The (10-12) facet of AlNbO3 (space group No. 189) was studied in r²SCAN, where its valence band maximum below the vacuum level equals 3.95 eV.

Within r²SCAN, the (100) facet of half-Heusler MgPtSb is found to have a surface energy of 1.13 J m⁻².

Within r²SCAN, the (11-20) facet of Nb3Te4 (space group No. 176) is found to have a surface energy of 0.59 J m⁻².

ordered Sn0.5Ge0.25Si0.25 (space group No. 122) was studied in r²SCAN, where its bulk elastic modulus equals 59 GPa.